First-principles data

crystal & system & functional & remark & isotropic component of the ¹⁷⁷Hf hyperfine tensor [MHz] & dipolar ¹⁷⁷Hf hyperfine coupling constant T (A∥ = a_iso + 2T) [MHz] \\
\hline
monoclinic HfO2 & nitrogen-zirconium pair (N_{O}–Zr_{Hf}), charge 0, spin 1/2, on the O site with 3 Hf at a mean 2.08 Å, about C1 symmetry, nucleus: Hf with 6 O at 2.04 to 2.23 Å and 1 N at 2.10 Å, 2.1 Å from the atom with the most spin & HSE06 & this charge is never the stable one; the isotropic part lacks core polarization & -24.0 & -0.86 \\